| formula | symmetry | theory | result |
|---|---|---|---|
| CaGa2P2 | P63/mmc | Boltzmann equation in r2SCAN+rVV10 | Wigner coherence term as a fraction of the total lattice thermal conductivity at room temperature (r2SCAN, Boltzmann transport) 2.05 %; κ$_{L}$,max/κ$_{L}$,min at room temperature (r2SCAN, BTE) 1.38; lowest directional κ$_{L}$ at room temperature (r2SCAN, phonon BTE) 8.33 W/(m·K); average phonon broadening relative to mode frequency at room temperature from the BTE with the r2SCAN functional 0.84 %; direction-averaged lattice thermal conductivity κ$_{L}$ at room temperature from dispersion-corrected r2SCAN 10.44 W/(m·K) |
| stannite-type copper zinc germanium sulfide | - | Boltzmann equation in r2SCAN | Wigner coherence term as a fraction of the total lattice thermal conductivity at room temperature (r2SCAN, Boltzmann transport) 2.00 %; κ$_{L}$,max/κ$_{L}$,min at room temperature (r2SCAN, BTE) 1.16; lowest directional κ$_{L}$ at room temperature (r2SCAN, phonon BTE) 8.29 W/(m·K); average phonon broadening relative to mode frequency at room temperature from the BTE with the r2SCAN functional 2.40 %; isotropic average of the lattice thermal conductivity at room temperature at the r2SCAN level 9.2 W/(m·K) |
| AgScSe2 | P212121 | Boltzmann equation in r2SCAN | Wigner coherence term as a fraction of the total lattice thermal conductivity at room temperature (r2SCAN, Boltzmann transport) 40.88 %; κ$_{L}$,max/κ$_{L}$,min at room temperature (r2SCAN, BTE) 1.44; lowest directional κ$_{L}$ at room temperature (r2SCAN, phonon BTE) 0.63 W/(m·K); average phonon broadening relative to mode frequency at room temperature from the BTE with the r2SCAN functional 7.72 %; average κ$_{L}$ at room temperature (BTE, r2SCAN) 0.80 W/(m·K) |
| NdScCl$_{3}$ | #12 | Boltzmann equation in r2SCAN+rVV10 | Wigner coherence term as a fraction of the total lattice thermal conductivity at room temperature (r2SCAN, Boltzmann transport) 2.42 %; κ$_{L}$,max/κ$_{L}$,min at room temperature (r2SCAN, BTE) 6.27; lowest directional κ$_{L}$ at room temperature (r2SCAN, phonon BTE) 1.22 W/(m·K); average phonon broadening relative to mode frequency at room temperature from the BTE with the r2SCAN functional 1.43 %; direction-averaged lattice thermal conductivity κ$_{L}$ at room temperature from dispersion-corrected r2SCAN 4.2 W/(m·K) |
| In$_{2}$GeTe | #122 | Boltzmann equation in r2SCAN | Wigner coherence term as a fraction of the total lattice thermal conductivity at room temperature (r2SCAN, Boltzmann transport) 2.00 %; κ$_{L}$,max/κ$_{L}$,min at room temperature (r2SCAN, BTE) 1.11; lowest directional κ$_{L}$ at room temperature (r2SCAN, phonon BTE) 5.15 W/(m·K); average phonon broadening relative to mode frequency at room temperature from the BTE with the r2SCAN functional 1.00 %; average κ$_{L}$ at room temperature (BTE, r2SCAN) 5.51 W/(m·K) |
| CaZn2As2 | P-3m1 | Boltzmann equation in r2SCAN+rVV10 | Wigner coherence term as a fraction of the total lattice thermal conductivity at room temperature (r2SCAN, Boltzmann transport) 3.03 %; κ$_{L}$,max/κ$_{L}$,min at room temperature (r2SCAN, BTE) 1.64; lowest directional κ$_{L}$ at room temperature (r2SCAN, phonon BTE) 3.65 W/(m·K); average phonon broadening relative to mode frequency at room temperature from the BTE with the r2SCAN functional 1.98 %; direction-averaged lattice thermal conductivity κ$_{L}$ at room temperature from dispersion-corrected r2SCAN 5.19 W/(m·K) |
| Sc4Te5Se | C2/m | Boltzmann equation in r2SCAN | Wigner coherence term as a fraction of the total lattice thermal conductivity at room temperature (r2SCAN, Boltzmann transport) 5.39 %; mean fractional phonon linewidth ⟨Γ/ω⟩ at room temperature from r²SCAN 2.1 % |
| InO | #139 | Boltzmann equation in r2SCAN | Wigner coherence term as a fraction of the total lattice thermal conductivity at room temperature (r2SCAN, Boltzmann transport) 1.23 %; κ$_{L}$,max/κ$_{L}$,min at room temperature (r2SCAN, BTE) 1.24; lowest directional κ$_{L}$ at room temperature (r2SCAN, phonon BTE) 20.35 W/(m·K); average phonon broadening relative to mode frequency at room temperature from the BTE with the r2SCAN functional 1.85 %; isotropic average of the lattice thermal conductivity at room temperature at the r2SCAN level 23.5 W/(m·K) |